{"compound": "N-for-O substitution in the TiN(001)/a-SiO2/TiN(001) stack (excess O: 1.7 nm⁻²)", "system": "2-fold Si-coordinated site in a-SiO2, 9.7 Å from the electrode's outermost plane at interface 1, 8.6×10¹³ cm⁻²", "method": "LAK", "remark": "one site in one model; a level is partly filled, so the charge isn't a whole one", "number of Bader electrons that the electrode gains from the defect": -0.38, "Bader charge of the N atom [e]": -2.21}
{"compound": "C occupying one O site in a stack of orthorhombic-phase Hf0.5Zr0.5O2 between (111)-oriented TiN electrodes", "system": "interface 1, 1.4 Å from the electrode's outermost plane, site bonded to 3 Ti and 1 Zr, 6.3×10¹³ /cm²", "method": "GGA-PBEsol", "remark": "one site in one model; the defect moves or rebonds away from this site", "number of Bader electrons that the electrode gains from the defect": -0.17, "Bader charge of the C atom [e]": -1.89}
{"compound": "interstitial H atom in a stack of amorphous SiO2 between two Ru(0001) electrodes, with 1.1 excess O atoms per nm²", "system": "1.1 angstrom from the electrode's outer atomic plane at interface no. 1, 10.5×10¹³ per square centimetre", "method": "LAK", "remark": "one site in one model", "number of Bader electrons that the electrode gains from the defect": -0.35, "Bader charge of the H atom [e]": -0.35}
{"compound": "interstitial nitrogen in an a-HfO2 stack contacted on both sides by TiN(111) electrodes, with an O excess of 5.2 nm⁻²", "system": "1.6 angstrom from the electrode's outer atomic plane at interface no. 1, 8.6×10¹³ per square centimetre", "method": "LAK", "remark": "one site in one model; the defect moves or rebonds away from this site", "number of Bader electrons that the electrode gains from the defect": -0.46, "Bader charge of the N atom [e]": -1.84}
{"compound": "V_O defect in a stack of a-Al2O3 sandwiched between Ru(0001) electrodes", "system": "3-fold Al-coordinated site in a-Al2O3, 3.5 Å from the electrode's outermost plane at interface 1, 10.5×10¹³ cm⁻²", "method": "r²SCAN", "remark": "one site in one model", "number of Bader electrons that the electrode gains from the defect": 1.15, "shortest distance across the vacancy, Al-Al [Å]": 3.09}
{"compound": "Cl-for-O substitution in the TaN(001)/a-SiO2/TaN(001) stack (excess O: 4.0 nm⁻²)", "system": "interface 1, 2.5 Å from the electrode's outermost plane, site bonded to 1 Si and 1 Ta, 8.0×10¹³ /cm²", "method": "GGA-PBEsol", "remark": "one site in one model", "number of Bader electrons that the electrode gains from the defect": 0.50, "Bader charge of the Cl atom [e]": -0.74}
{"compound": "O_i in W(001)/o-Hf0.5Zr0.5O2/W(001)", "system": "1.6 angstrom from the electrode's outer atomic plane at interface no. 2, 7.5×10¹³ per square centimetre", "method": "r²SCAN", "remark": "one site in one model", "number of Bader electrons that the electrode gains from the defect": -0.95, "length of the O atom's shortest bond, to W [Å]": 2.06, "Bader charge of the O atom [e]": -1.32}
{"compound": "F on O's site in a stack of amorphous HfO2 and amorphous SiO2 between TiN(001) electrodes with 1.7 more O per nm²", "system": "interface 1 (electrode/a-HfO2), 2.1 Å from the electrode's outer plane, site bound to 2 Hf + 1 Ti, 8.6×10¹³ /cm²", "method": "HSE", "remark": "one site in one model", "number of Bader electrons that the electrode gains from the defect": 0.47, "Bader charge of the F atom [e]": -0.81}
{"compound": "substitutional N_O in the a-SiO2-based stack between W(110) electrodes, O excess 1.8 nm⁻²", "system": "interface 1, 1.3 Å from the electrode's outermost plane, site bonded to 1 Si and 2 W, 8.8×10¹³ /cm²", "method": "r²SCAN", "remark": "one site in one model", "number of Bader electrons that the electrode gains from the defect": -0.39, "length of the N atom's shortest bond, to Si [Å]": 1.75, "Bader charge of the N atom [e]": -1.83}
{"compound": "extra O atom at an interstitial site in a stack of amorphous ZrO2 between TiN(001) electrodes", "system": "2.0 angstrom from the electrode's outer atomic plane at interface no. 2, 8.6×10¹³ per square centimetre", "method": "LAK", "remark": "one site in one model; the defect moves or rebonds away from this site", "number of Bader electrons that the electrode gains from the defect": -0.21, "Bader charge of the O atom [e]": -1.35}
{"compound": "O vacancy in an m-HfO2(001) stack contacted on both sides by Ti3AlC(001) electrodes", "system": "interface 2, 2.0 Å from the electrode's outermost plane, site bonded to 1 Al and 2 Hf, 7.5×10¹³ /cm²", "method": "HSE", "remark": "one site in one model; includes a false magnetism of the electrode", "number of Bader electrons that the electrode gains from the defect": 0.62}
{"compound": "interstitial N atom in a stack of amorphous HfO2 between two W(110) electrodes, with 6.2 excess O atoms per nm²", "system": "1.3 angstrom from the electrode's outer atomic plane at interface no. 1, 8.8×10¹³ per square centimetre", "method": "HSE", "remark": "one site in one model", "number of Bader electrons that the electrode gains from the defect": -1.36, "Bader charge of the N atom [e]": -1.66}